{"compound": "MgMo6S8", "space_group": "P1", "method": "DFT-r2SCAN", "atomic volume [Å3/atom]": 18.6}
{"compound": "ScPaS4", "space_group": "C2/m", "method": "DFT-HSE06", "theoretical Eg [eV]": 2.35}
{"compound": "Ga12SbAs2P9", "space_group": "Cm", "method": "r²SCAN+rVV10", "G-modulus [GPa]": 53}
{"compound": "ScRu3Al2", "space_group": "Cmmm", "system": "(311) surface plane", "method": "DFT-r2SCAN", "r2SCAN-calculated energy of nondissociative adsorption of N2 [eV]": -1.34}
{"compound": "Li3Zn4SbS8", "space_group": "P-4", "system": "(110) surface plane", "method": "DFT-r2SCAN", "E_vac − E_VBM [eV]": 5.89}
{"compound": "TlBO3", "space_group": "Pnma", "method": "DD-r²SCANH with spin-orbit coupling", "lowest direct band-to-band transition energy minus band gap in DD-r2SCANH [eV]": 0.24}
{"compound": "chalcopyrite ZnSiSb2", "method": "DFT-r2SCAN", "atomic volume [Å3/atom]": 27.4}
{"compound": "LiCuCdSiSe4", "space_group": "I-4", "method": "HSE06 with spin-orbit coupling", "HSE06 linear spin-splitting constant α_CBM [eV Å]": 0.02, "Rashba-like share of the spin pattern at the bottom of the conduction band (HSE06 hybrid functional) [%]": 0.00, "valley splitting energy at the top of the valence band with the HSE06 hybrid functional [meV]": 0.000, "direct–fundamental bandgap difference ΔEg in HSE06 with SOC [eV]": 0.00}